We ran PET-OMat-S (machine-learned potential) on ZnSnN2 (zinc tin nitride) (#115) and found that its volume is 13.9 Å³ per atom.
We ran DFT-LDA on ordered Hg0.375Zn0.625S (#6) (+3% [010] uniaxial strain) and found that its volume is 21.0 Å³ per atom.
We ran DFT-LDA on Cs2Cd2Br3Cl3 (#166) and found that its volume is 28.9 Å³ per atom.
We ran DFT (PBE) on Bi2TiAlO6 (bismuth titanium aluminum oxide) (#123) and found that its volume is 11.8 Å³ per atom.